Computed values

We ran one-shot HSE06 on r2SCAN+rVV10 orbitals and geometries on a freestanding (101)-oriented ZrO2 thin film 5 cation layers thick, cut from the ferroelectric orthorhombic Pca2_1 phase (uncapped clean surfaces, c-axis polar, sides named for the polarization inherited from the bulk on cutting) (remark: not checked against measurements; the film left that phase as it relaxed, and what it became depends on the search; the k-mesh can miss a band edge) and found that its IP of the P+ surface is 7.38 eV, its ionisation energy I of the surface with negative bound charge is 7.38 eV, its EA (positive polar face) is 2.07 eV, its χ (P⁻ surface) is 2.07 eV and its computed band-gap energy (counting any surface states) is 5.32 eV.